| crystal | space group | case | functional | remark | principal ¹⁷O hyperfine value (smallest in size) [MHz] | principal ¹⁷O hyperfine value (middle in size) [MHz] | principal ¹⁷O hyperfine value (largest in size) [MHz] | core-polarization part of the isotropic ¹⁷O hyperfine coupling [MHz] |
|---|---|---|---|---|---|---|---|---|
| monoclinic HfO2 | P21/c | complex of a Mg-on-Hf substitution and a Sn-on-Hf substitution, charge -1, spin 1/2, about C1 symmetry, nucleus: O with 2 Hf at 1.97 to 2.06 Å and 1 Mg at 2.01 Å, 2.77 Å from the atom with the most spin | HSE06 hybrid DFT | this charge is never the stable one | -0.73 | -0.79 | -10.9 | 2.58 |
| monoclinic ZrO2 | P21/c | Cl on O's site next to interstitial H, charge +1, spin 1/2, on the O site with 3 Zr at a mean 2.09 Å, about C1 symmetry, nucleus: O with 1 H at 0.97 Å and 3 Zr at 2.21 to 2.27 Å, 2.27 Å from the atom with the most spin | HSE06 hybrid DFT | this charge is never the stable one | -2.02 | 3.65 | 4.64 | 0.54 |
| α-Al2O3 | - | Be-on-Al substitution, charge +2, spin 3/2, about C3 symmetry, nucleus: O with 4 Al at 1.87 to 2.03 Å, 2.47 Å from the atom with the most spin, mean of 3 alike | HSE06 hybrid DFT | - | 1.46 | 1.55 | -23.2 | 6.84 |